Q: What does r2SCAN give for V4Ru5Ir in C2/m?
A: The Im ε_inter at ħω = 0.5 eV is 72, the Im ε_inter at ħω = 0.75 eV is 61, the Im ε_inter at ħω = 1 eV is 50, the Im ε_inter at ħω = 1.25 eV is 55, the Im ε_inter at ħω = 1.5 eV is 56 and the Im ε_inter at ħω = 2 eV is 52.

Task: estimate the r2SCAN result for Pd3Ag in Pm-3m.
Answer: Im ε_inter at ħω = 0.5 eV 53, Im ε_inter at ħω = 0.75 eV 30, Im ε_inter at ħω = 1 eV 29, Im ε_inter at ħω = 1.25 eV 25, Im ε_inter at ħω = 1.5 eV 20 and Im ε_inter at ħω = 2 eV 16

Task: estimate the r2SCAN result for Sc3PtAl3Sn2 in P-62m.
Answer: Im ε_inter at ħω = 3 eV 18 and Im ε_inter at ħω = 5 eV 10

Task: estimate the r2SCAN result for Y3Rh2AgIn3 in P-62m.
Answer: Im ε_inter at ħω = 3 eV 12 and Im ε_inter at ħω = 5 eV 5.2

Task: estimate the r2SCAN result for RhIr in P4/mmm.
Answer: Im ε_inter at ħω = 0.5 eV 125, Im ε_inter at ħω = 0.75 eV 69, Im ε_inter at ħω = 1 eV 51, Im ε_inter at ħω = 1.25 eV 45, Im ε_inter at ħω = 1.5 eV 44 and Im ε_inter at ħω = 2 eV 37

Q: What does r2SCAN give for ScRuGe in Pnma?
A: The Im ε_inter at ħω = 3 eV is 15 and the Im ε_inter at ħω = 5 eV is 9.6.

Task: estimate the r2SCAN result for Mg2InGa6 in Immm.
Answer: Im ε_inter at ħω = 0.5 eV 69, Im ε_inter at ħω = 0.75 eV 50, Im ε_inter at ħω = 1 eV 52, Im ε_inter at ħω = 1.25 eV 43, Im ε_inter at ħω = 1.5 eV 44 and Im ε_inter at ħω = 2 eV 37

Task: estimate the r2SCAN result for SnNbS2 in P-6m2.
Answer: Im ε_inter at ħω = 0.5 eV 16, Im ε_inter at ħω = 0.75 eV 4.8, Im ε_inter at ħω = 1 eV 11, Im ε_inter at ħω = 1.25 eV 16, Im ε_inter at ħω = 1.5 eV 13 and Im ε_inter at ħω = 2 eV 13

Task: estimate the r2SCAN result for TiW2 in P-3m1.
Answer: Im ε_inter at ħω = 0.5 eV 59, Im ε_inter at ħω = 0.75 eV 52, Im ε_inter at ħω = 1 eV 33, Im ε_inter at ħω = 1.25 eV 40, Im ε_inter at ħω = 1.5 eV 30 and Im ε_inter at ħω = 2 eV 21

Q: What does r2SCAN give for Fe3Co in R-3m?
A: The Im ε_inter at ħω = 0.5 eV is 39, the Im ε_inter at ħω = 0.75 eV is 32, the Im ε_inter at ħω = 1 eV is 25, the Im ε_inter at ħω = 1.25 eV is 22, the Im ε_inter at ħω = 1.5 eV is 20 and the Im ε_inter at ħω = 2 eV is 19.

Q: What does r²SCAN+rVV10 give for InSnSbSe in R3m?
A: The Im ε_inter at ħω = 3 eV is 14 and the Im ε_inter at ħω = 5 eV is 9.1.

Task: estimate the r2SCAN result for GaRh5S8 in F-43m.
Answer: Im ε_inter at ħω = 3 eV 9.0 and Im ε_inter at ħω = 5 eV 7.0